DFT results

Within DFT-r2SCAN, Mn2LaGe2 [I4/mmm] is found to have a volume of 20 Å³/atom.

InRhTh [Pnma] was studied in DFT-r2SCAN, where its density equals 10.99 g/cm³, its energy above competing phases equals 11 meV/atom, its cohesive energy equals 5.44 eV/atom and its states at Fermi level equals 0.53 per eV per atom.

SnRhMn [P4/nmm] was studied in DFT-r2SCAN, where its computed band gap equals 0.0 eV.

Within DFT-PBE, NiNa2Cl6 [Fm-3m] is found to have a magnetic moment of 0.0 μB/atom.

EuKSi2O6 [P4/mmm] was studied in DFT-r2SCAN, where its largest atomic moment equals 6.03 μB and its magnetisation equals 0.00 T.

Within r²SCAN+rVV10, K3NaW2Tc2O12 [I-42d] is found to have a volume of 12 Å³/atom.

Cr3LuSe6 [C2/m] was studied in r²SCAN+rVV10, where its volume equals 22 Å³/atom.

Within DFT-r2SCAN, HoCu4In [F-43m] is found to have a volume of 15 Å³/atom.

BaSn2O2(OH)2 [P21/m] was studied in r²SCAN+rVV10, where its exfoliation energy equals 33.2 meV/Å².

CoScSi [P4/nmm] was studied in DFT-r2SCAN, where its shear modulus equals 82 GPa and its Young's modulus equals 202 GPa.

GaMnAg2O4 [C2/m] (double counting: following, kelvin: 600) was studied in PBEsol+DMFT at 600 K, where its magnetic ions' share of the states at the poorer edge of that gap equals 47 %.

AgVO3 (silver metavanadate) [I-4] was studied in DFT-PBE, where its formation energy equals -1.7 eV/atom.

WKF7 [Fmm2] was studied in DFT-HSE06, where its computed least direct gap equals 5.42 eV.

BaSb2O4 [P-1] was studied in DFT-r2SCAN, where its density equals 5.72 g/cm³, its energy above competing phases equals 84 meV/atom and its cohesive energy equals 4.54 eV/atom.

Within DFT-PBE, BeSrSi [P63/mmc] is found to have a density of 3.21 g/cm³, an energy above competing phases of 47 meV/atom, a cohesive energy of 3.57 eV/atom and a states at Fermi level of 0.30 per eV per atom.

Within DFT-r2SCAN, RuCuSr2O6 [I4/m] is found to have a density of 6.08 g/cm³, a cohesive energy of 4.98 eV/atom and a states at Fermi level of 0.32 per eV per atom.

LiTi2V2O6 [C2] was studied in DFT-r2SCAN, where its largest atomic moment equals 1.76 μB, its magnetisation equals 0.11 T, its size of the spin polarisation at Fermi level equals 46 % and its lead of parallel spins over the best other order equals -238 meV per magnetic atom.

TiCl3 [C2/m] was studied in r²SCAN+U+rVV10, where its magnetic moment equals 0.0 μB/atom.

In2TeO6 (indium tellurate) [P321] was studied in r²SCAN+rVV10, where its computed least direct gap equals 2.11 eV.

Nb3RbO2N4 [P-1] was studied in r²SCAN+rVV10, where its volume equals 15 Å³/atom.

MnSe [P63mc] was studied in DFT-r2SCAN, where its magnetic moment equals 0.0 μB/atom.

Mn3FeN [Pm-3m] was studied in DFT-r2SCAN, where its volume equals 12 Å³/atom.

Within DFT-r2SCAN, Be2Ru [P63/mmc] is found to have a shear modulus of 135 GPa and a Young's modulus of 334 GPa.

Within r²SCAN+rVV10, Rb8As2Te9 [P-1] is found to have a density of 4.59 g/cm³, an energy above competing phases of 35 meV/atom and a cohesive energy of 2.71 eV/atom.